Computed values

r2SCAN meta-GGA predicts that orthorhombic Cu₂CoS₃ (Pmmn) has an energy of formation of -0.25 eV per atom.

PET-OMat-S (machine-learned potential) predicts that monoclinic InCu₂Sb (P2₁/m) has an energy of formation of 0.05 eV per atom.

DFT (PBEsol) predicts that tetragonal Au₂Ag₃ (I4/mmm) has an energy of formation of -0.05 eV per atom.

PET-MAD-S 1.6 (machine-learned potential) gives hexagonal Y₃RuSn₃Ge₂ (P-62m) an energy of formation of -0.72 eV per atom.

DFT (PBEsol) predicts that cubic TiRuRhIn (F-43m) has an energy of formation of -0.57 eV per atom.

PET-OMat-S (machine-learned potential) gives Hf2ScN (P63/mmc) an energy of formation of -0.90 eV per atom.

DFT-LDA gives ZrNi3Ge2 (P63/mmc) (remark: doubtful: it includes the strain energy of another functional's geometry) an energy of formation of -0.59 eV per atom.

r2SCAN meta-GGA predicts that InRuNi2C (P4/mmm) has an energy of formation of -0.05 eV per atom.